DFT results

Compound & Symmetry & Case & Theory & Result & experimental value \\
\hline
monoclinic HfGeO4 & C2/c & Si incorporated on the Ge sublattice (SiGe), 1 in 4 & r2SCAN & lattice parameter along the a axis 6.809 Å; b-axis length 10.46 Å; c 4.815 Å; ⟨dNN⟩ (dopant site, 4-fold coordination) 1.666 Å; ΔV_atom/V_atom -1.388 % & - \\
monoclinic Mg3Cd2Zn2O7 & Cm & Ag incorporated on the Zn sublattice (AgZn) (site 1 of 2), 1 in 6 & r2SCAN & lattice parameter along the a axis 10.97 Å; b-axis length 3.329 Å; c 10.11 Å; ⟨dNN⟩ (dopant site, 4-fold coordination) 2.202 Å; ΔV_atom/V_atom 1.404 % & - \\
modified spinel Zn2SiO4 & - & Ge incorporated on the Si sublattice (GeSi), 1 in 4 & r2SCAN & lattice parameter along the a axis 5.769 Å; b-axis length 11.58 Å; c 8.414 Å; ⟨dNN⟩ (dopant site, 4-fold coordination) 1.769 Å; ΔV_atom/V_atom 1.616 % & - \\
tetragonal Cr2AgS4 & I41/amd & Zn incorporated on the Ag sublattice (ZnAg), 1 in 4 & PBEsol & lattice parameter along the a axis 7.033 Å; c 9.959 Å; ⟨dNN⟩ (dopant site, 4-fold coordination) 2.314 Å; ΔV_atom/V_atom -0.745 % & - \\
orthorhombic CdO & Pmmn & - & r2SCAN & lattice parameter along the a axis 3.745 Å; b-axis length 11.39 Å; c 4.928 Å & - \\
LiF & Fm-3m & - & r2SCAN & lattice parameter along the a axis 3.979 Å & a = 4.03 Å (rock-salt) \\
trigonal BaCaAg2As2 & P-3m1 & Zn incorporated on the Ag sublattice (ZnAg), 25% Zn & r2SCAN & lattice parameter along the a axis 4.528 Å; c 8.383 Å; ⟨dNN⟩ (dopant site, 3-fold coordination) 2.616 Å; ΔV_atom/V_atom -0.187 % & - \\
orthorhombic ScHfZr2 & Pnma & - & r2SCAN & lattice parameter along the a axis 5.632 Å; b-axis length 5.079 Å; c 13.03 Å & - \\